Within HSE06, interstitial Ta in zinc-blende GaAs [F-43m] (charge +2, spin 3/2, about Td symmetry, nucleus: Ta with 4 Ga at 2.67 to 2.68 Å and 6 As at 2.84 Å, part of the defect and with the most spin) (remark: transition-metal guests' couplings missed their lab check; much of the isotropic part may be the PAW potential's error; the PAW potential made test molecules' isotropic parts too large; the orbital term is left out, and may be large; the isotropic part lacks core polarization; in a test radical the isotropic part was over 25% off the all-electron value) is found to have an isotropic ¹⁸¹Ta hyperfine coupling a of -164 MHz.
A Ta–Zr defect pair (Ta_Hf–Zr_Hf) in o-HfO2 [#29] (charge 0, spin 1/2, about C1 symmetry, nucleus: Ta with 7 O at 2.02 to 2.26 Å, part of the defect and with the most spin) was studied in PBEsol on HSE06 geometries (remark: transition-metal guests' couplings missed their lab check; much of the isotropic part may be the PAW potential's error; the PAW potential made test molecules' isotropic parts too large; the electron may be partly the host's own; the orbital term is left out, and may be large; the isotropic part lacks core polarization), where its isotropic ¹⁸¹Ta hyperfine coupling a equals -270 MHz.